Computed values

Formula, Space group, System, Functional, Result, experiment
ordered Mg0.75Hg0.25Te, P-43m, -, r2SCAN+rVV10, bulk elastic modulus 40 GPa, -
Ge2MoO6, C2/c, -, r2SCAN+U, bulk elastic modulus 81 GPa, -
hafnium triselenide, P2_1/m, -, rev-vdW-DF2, theoretical bandgap energy 0.00 eV, "optical gap = 1.02 eV (ZrSe3 type, diffuse reflectance spectroscopy)"
Ho3AlC3, Pmma, -, r2SCAN, bulk elastic modulus 92 GPa, -
NaAgGa2O4, I-4, -, the RPA on the volume (on PBEsol's orbitals), V_RPA 13.34 Å3/atom, -
C7H7N2SBr, C2/c, -, G0W0 with the Bethe-Salpeter equation (from r2SCAN), lowest zero-momentum exciton energy E_X (G0W0/BSE) 4.32 eV; theoretical exciton binding energy E_b accounted for in the optical band gap 1.47 eV; S_1 exciton binding energy on the G₀W₀ band structure 1.47 eV, -
half-Heusler YPdBi, F-43m, no spin, r2SCAN, calculated density 8.98 g cm⁻³; E_coh 4.55 eV/atom, -
tetragonal tungsten trioxide, P4/nmm, -, r2SCAN, calculated density 6.91 g cm⁻³; energy relative to competing phases 9 meV/atom; E_coh 6.41 eV/atom, "WO3 (P21/c): density = 7.16 g/cm³, cohesive energy = 2439.8 kJ/mol (standard enthalpy of atomisation at 298 K)"